| Crystal | Symmetry | System | Functional | Result |
|---|---|---|---|---|
| tetragonal InZnMn6C2 | P4/mmm, no. 123 | - | MACE-MPA-0 (machine-learned potential) | formation energy -0.06 eV per atom |
| rhombohedral Sn3HfS8 | R-3m, no. 166 | uniaxially strained by -1% along [1-100] | DFT-PBE | energy relative to the unstrained cell 0.512 meV/atom; uniaxial stress, positive in tension -0.619 GPa |